DFT results

PBE0@PBE run on cesium hexaiodostannate(111) surface (Fm-3m), 7.0 Å thin film finished: computed energy band gap = 2.19 eV
PBE run on Zr4AlPb (P-6m2), (11-20) surface, 7.5 Å film finished: computed energy band gap = 0.00 eV
WC run on Cu2TlS2(101) surface (I4/mmm), 7.1 Å thin film finished: density of states N(E) averaged over approximately EF ± 0.2 eV = 0.442 states/eV per atom
HSE06@PBE run on molybdenum diselenide, neutral Mo on the Se site (MoSe) in a sheet, in-plane strain εxx = εyy = -1%, 36 atoms per cell finished: computed energy separation between the highest filled and lowest empty states = 1.295 eV, total spin moment per cell = 2 μB, highest spin magnetic moment among all atomic sites = 1.489 μB
HSE06 run on LiCrO2 (C2/m), neutral Li vacancy, 32-atom cell finished: computed largest eigenvalue gap in the neighborhood of the Fermi level = 3.887 eV, computed energy separation between the highest filled and lowest empty states = 0.000 eV
PBEsol run on Ti2NbMoAl12 (Pmmm) finished: a-axis lattice constant = 3.803 Å, lattice constant b = 7.602 Å, unit-cell edge length c = 8.513 Å
AM05 run on HfZrN (Cmmm), (100) surface, 11.2 Å film (remark: doubtful: it includes the strain energy of another functional's geometry) finished: E_surf = 2.44 J m⁻²
PBE+D3 run on Sn2S3Se (Pm), sheet, 1 layer (remark: doubtful) finished: electron affinity χ = 5.34 eV
PBE run on V4GaS8 (F-43m), (001) surface, 9.8 Å film finished: highest spin magnetic moment among all atomic sites = 1.339 μB
PBE run on zinc metavanadate (C2) finished: a-axis lattice constant = 10.23 Å, lattice constant b = 3.656 Å, unit-cell edge length c = 6.885 Å
r2SCAN+D3(BJ) run on ZrSnS4 (P2/m), sheet, 1-layer-thick film finished: E_vac − E_VBM = 6.92 eV
revPBE run on ilmenite-type LN (R-3) finished: computed largest eigenvalue gap in the neighborhood of the Fermi level = 3.953 eV, computed energy separation between the highest filled and lowest empty states = 3.953 eV [expt.: LiNbO3 (R3c): band gap = 4.19 eV (ultraviolet reflectivity)]
rev-vdW-DF2 run on SnBiSbS4 (R3m), sheet, 2 layers finished: computed lowest direct band-gap energy E_dir = 0.582 eV
r2SCAN run on zinc-blende gallium(III) nitride(110) surface, 8.0 Å thin film finished: E_vac − E_VBM = 5.90 eV [expt.: GaN (P63mc): ionisation energy = 7.5 eV (p-type; sum of electron affinity and band gap)]
PET-MAD-S 1.6 (machine-learned potential) run on InGaAl2O6 (R3), neutral Al-on-In antisite, 40-atom cell, from the pure elements finished: ΔEf = -3.38 eV
HSE06 run on SnGeSTe(11-20) surface (R3m), 6.2 Å thin film finished: electron affinity χ = 4.00 eV